DFT results

At the r2SCAN level, the (001) facet of rocksalt ScSe (t_film = 5.4 Å) shows an electronic density of states near the Fermi level (within about 0.2 eV) of 0.478 states/eV per atom.

At the PBEsol level, the (001) facet of Si₂C (Fd3̄m, #227) (t_film = 8.1 Å) (remark: doubtful) shows an electronic density of states near the Fermi level (within about 0.2 eV) of 0.338 states/eV per atom.

According to r2SCAN, MoPt2-type Pt₂V has an electronic density of states near the Fermi level (within about 0.2 eV) of 0.668 states/eV per atom and a Fermi velocity averaged over the Fermi surface of 4.803 10⁵ m/s.

At the PW91 level, the (111) facet of L12 Sn₃La (Pm3̄m, #221) (t_film = 10.9 Å) (remark: doubtful) shows an electronic density of states near the Fermi level (within about 0.2 eV) of 0.687 states/eV per atom.

According to r2SCAN, the (110) facet of rocksalt GdS (t_film = 7.8 Å) (remark: not the ground state; doubtful) has an electronic density of states near the Fermi level (within about 0.2 eV) of 0.554 states/eV per atom and a DOS spin polarization near E_F of 22.96 %.

At the BLYP level, MoGeSi (I4mm) shows an electronic density of states near the Fermi level (within about 0.2 eV) of 0.123 states/eV per atom.

According to PW91, ordered W₀.₅Mo₀.₅Ge₀.₅Si₁.₅ (P4mm, #99) has an electronic density of states near the Fermi level (within about 0.2 eV) of 0.104 states/eV per atom.

At the PBE level, the (001) facet of AgZrGe (I4/mmm, #139) (t_film = 21.5 Å) shows an electronic density of states near the Fermi level (within about 0.2 eV) of 0.414 states/eV per atom.

According to PBEsol, the (110) facet of AlYSi (Cmcm, #63) (t_film = 11.1 Å) has an electronic density of states near the Fermi level (within about 0.2 eV) of 0.457 states/eV per atom.

At the r2SCAN level, a free-standing 2D crystal of 1T-TiSe₂ (1 layer thick) shows an electronic density of states near the Fermi level (within about 0.2 eV) of 0.272 states/eV per atom.

According to PBE, the (001) surface of WGe2 (I4/mmm) (16.6 Å film) has an electronic density of states near the Fermi level (within about 0.2 eV) of 0.651 states/eV per atom.

According to PBE, CoRh (R3̄m, #166) has an electronic density of states near the Fermi level (within about 0.2 eV) of 1.496 states/eV per atom, a Fermi velocity averaged over the Fermi surface of 3.575 10⁵ m/s, a DOS spin polarization near E_F of -23.72 % and a largest atomic spin magnetic moment of 1.795 μ_B.

According to r2SCAN, Al₂NiPt (I4/mmm, #139) has an electronic density of states near the Fermi level (within about 0.2 eV) of 0.398 states/eV per atom.

According to PBE, the (100) facet of ordered TiSi₀.₅Ge₁.₅ (C2, #5) (t_film = 8.7 Å) has an electronic density of states near the Fermi level (within about 0.2 eV) of 0.557 states/eV per atom.

According to PBE, the (112̄0) facet of Al₄CoRu (R3̄m, #166) (t_film = 4.1 Å) has an electronic density of states near the Fermi level (within about 0.2 eV) of 0.594 states/eV per atom.

According to WC, rocksalt HfC has an electronic density of states near the Fermi level (within about 0.2 eV) of 0.142 states/eV per atom.